Calculated properties

1. Si in Fd-3m, No. 227, recoiling Si atom, PKA coordinated by 4 Si, 144-atom supercell, 0 K, recoil direction [1 0.47 0.85], 16° from the direction to a bonded neighbor, impact parameter 0.7 Å with the Si atom 2.3 Å ahead, single trajectory, PKA energy 14.3 eV: r²SCAN molecular dynamics (remark: from the last frame, without relaxing) final number of silicon vacancies (V_Si) 1, number of displaced atoms remaining (interstitial, off-site or antisite) 1, number of same-species replacements 1, distance between the initial and final positions of the primary knock-on atom (PKA) 0.1 angstrom